{"formula": "rutile (titanium(IV) oxide)", "case": "Cl interstitial (Cl_i)", "xc": "DFT (r2SCAN)", "QTAIM charge of the Cl atom with the defect in the +3 charge state [e]": 1.12}
{"formula": "cubic ordered Mg0.125Zn0.875Se", "sg": "F-43m", "case": "Cl replacing Se (Cl_Se), ordered alloy, 16e site, 3 Zn + 1 Mg neighbours at a mean 2.47 Å", "xc": "DFT (r2SCAN)", "QTAIM charge of the Cl atom with the defect in the +1 charge state [e]": -0.77}